## Bi at the Σ3 (110) twist grain boundary in bcc Mo, substituting on the most open Mo site, one solute atom per 0.84 nm²
r2SCAN meta-GGA results
remark: this method missed its lab check
segregation energy from a substitutional site in bulk Mo (negative if bound): -0.24 eV

## a-Ga2O3, one Kr atom, lowest-energy site in one cell, centered 0.7 Å from the nearest atom of the pristine glass, shortest contact Kr–O 2.74 Å
r2SCAN on r2SCAN+rVV10 geometries results
remark: not checked against measurements; a learned potential made the glass; bonds of the glass change
solution energy (from the free gas, negative if bound): 1.98 eV